First-principles data

| Compound | Space group | Case | Method | Remark | Result | experiment |
|---|---|---|---|---|---|---|
| VReSi4 | C2/m | - | PET-OMat-S (machine-learned potential) | - | bulk modulus 208 GPa | - |
| Ti3Al3Si2C4 | P3m1 | - | PBEsol | - | lattice constant a 3.042 Å; lattice constant c 17.63 Å | - |
| Bi4S3Se3 | C2/m | - | PBE+D3(BJ) | - | volume 26.9 Å³ per atom | - |
| AuAl(001) surface | Pnma | film 9.4 angstroms in thickness | LDA | - | work function 4.53 eV | - |
| chalcopyrite CGSe(110) surface | - | film 3.9 angstroms in thickness | vdW-DF2 | - | electron affinity 3.65 eV | CuGaSe2 (I-42d): electron affinity 4 eV |
| PbGeSi10 | P1 | - | PBEsol | - | theoretical band gap 0.00 eV | - |
| Fe2As | P4/nmm | (001) surface, 5.8 Å film | PBEsol | - | net moment 1.26 μB per atom | - |
| TlInV2O6 | R3 | - | PBEsol+U | doubtful | mean electron mass 2.85 electron masses | - |
| CdO (cadmium monoxide) | - | (001) film, around 7 angstroms thick, outermost cadmium swapped out for copper | PBEsol | - | net moment 0.22 μB per atom | - |
| GaGeTe | R-3m | sheet, 1 layer | PBE+D3(BJ) | - | cleavage energy 0.33 J/m² | - |
| SnSiO4(010) surface | Cmmm | film 12.9 angstroms in thickness | PBEsol | - | mean distance to the nearest neighbour 1.848 Å; distance between the film's outermost nuclei 12.12 Å; shortest distance between two atoms 1.747 Å | - |
| SnGeO4 | P21/c | (001) surface, 7.6 Å film | rigid-ion Morse (force field) | - | surface energy 1.95 J/m² | - |
| GaAlN2 | Pmn21 | (100) surface, 9.5 Å film | PET-OMat-S (machine-learned potential) | - | surface energy 1.96 J/m² | - |
| tetragonal tungsten silicide(001) surface | I4/mmm | film 3.9 angstroms in thickness | r²SCAN+SOC | - | work function 4.57 eV | WSi2 (I4/mmm): work function 4.7 eV (300 K) |
| LaPd2Sb2 | P4/nmm | - | AM05 | - | density of states within about 0.2 eV of the Fermi level 0.370 states/eV per atom | - |
| Cd4STe3 | Pmm2 | - | Stillinger-Weber (force field) | - | volume 31.5 Å³ per atom | - |